Computed values

MACE-MPA-0 (machine-learned potential) gives a neutral Zn vacancy (next to 1 S and 3 Se) in Cd3Zn3S4Se2 (space group P3m1) (36-atom cell, from the pure elements) a defect formation enthalpy ΔHf of 2.97 eV.
rev-vdW-DF2 gives the neutral Cu interstitial in rhombohedral SnSi₄C₅ (space group R3m) (40 atoms per supercell, pure elements as reference) (remark: doubtful: it includes the strain energy of another functional's geometry) a defect formation enthalpy ΔHf of 5.75 eV.
PBEsol predicts that a neutral vacant N site in rhombohedral Ta₃CN₂ (space group R32) (24 atoms per supercell, pure elements as reference) has a defect formation enthalpy ΔHf of 4.07 eV.
MACE-MPA-0 (machine-learned potential) gives a neutral Zr vacancy in Zr3O (space group R-3c) (32-atom cell, O-rich) a defect formation enthalpy ΔHf of 0.57 eV.
PBE gives neutral N on the P site in trigonal Al₂NP (space group P3m1) (36 atoms per supercell, pure elements as reference) (remark: doubtful: it includes the strain energy of another functional's geometry) a defect formation enthalpy ΔHf of -2.05 eV.
LDA gives a neutral B-on-P antisite in B2NP (space group R3m) (52-atom cell, from the pure elements) (remark: doubtful: it includes the strain energy of another functional's geometry) a defect formation enthalpy ΔHf of 1.19 eV.
PBE+D3(BJ) gives a neutral vacant Al site (next to 4 As) in tetragonal Al₃As₂Sb (space group I4̄m2) (54 atoms per supercell, pure elements as reference) (remark: doubtful: it includes the strain energy of another functional's geometry) a defect formation enthalpy ΔHf of 3.54 eV.
PET-OMAD-S (machine-learned potential) predicts that the neutral Li interstitial in hexagonal Sc₂CO (space group P6̄m2) (32 atoms per supercell, pure elements as reference) has a defect formation enthalpy ΔHf of 0.43 eV.
r²SCAN gives a neutral H interstitial in B2 NiAl (space group Pm-3m) (32-atom cell, Ni-rich) (remark: doubtful: it includes the strain energy of another functional's geometry) a defect formation enthalpy ΔHf of 0.84 eV.
optB88-vdW gives a neutral Ti-on-Hf antisite in HfTi2N2O (space group I4mm) (30-atom cell, from the pure elements) (remark: doubtful: it includes the strain energy of another functional's geometry) a defect formation enthalpy ΔHf of -0.26 eV.
PBEsol gives a neutral vacant B site (site 1 of 5) in monoclinic B₅NP₄ (space group Cm) (30 atoms per supercell, pure elements as reference) a defect formation enthalpy ΔHf of 3.44 eV.
PBE gives a neutral vacant Si site in trigonal TiSiC₂ (space group P3m1) (36 atoms per supercell, pure elements as reference) a defect formation enthalpy ΔHf of 6.99 eV.